KC2N3 [C2/m, #12]; HSE06+D3; computed least direct gap 4.48 eV; density 2.23 g/cm³